## Ni2AuSn (space group Cmcm)
r2SCAN results
electron-phonon coupling constant λ: 0.332
electrons' mean free path at 300 K: 7.381 nm

## Rb₂Zn₂AsSb (space group No. 187)
PBEsol results
formation energy: -0.36 eV per atom

## Mg₂Ge₂PSb₃ (space group No. 5)
HSE06 results
formation energy: -0.18 eV per atom

## RbIn₄I₅ (space group No. 87), (001) biaxial strain, ε = +1.5%
PBE0+SOC results
volume: 46.2 Å³ per atom

## MgHfIrGa (space group No. 216)
PBEsol results
hole mass (harmonic mean over directions): 0.537 m_e
shear modulus (Hill average): 53.08 GPa
Young's modulus (Hill average): 143.2 GPa
elastic constant C11: 180.4 GPa
elastic constant C12: 146.7 GPa

## AuMg₅ (space group No. 189)
HSE06 results
remark: without LO-TO splitting
highest zone-center phonon frequency: 294 cm⁻¹

## Co5Al4Si (space group P4/mmm)
SevenNet-0 (machine-learned potential) results
shear modulus (Hill average): 74.68 GPa
Young's modulus (Hill average): 199.1 GPa
elastic constant C11: 254.6 GPa
elastic constant C12: 173.8 GPa
elastic constant C13: 169.1 GPa
elastic constant C33: 258.8 GPa

## K2SnCl2I4 (space group C2/m)
PBEsol results
volume: 36.1 Å³ per atom